First-principles data

ErTiSi [P4/nmm, No. 129] by GGA-PBEsol -> magnetization M 0.89 μ_B/atom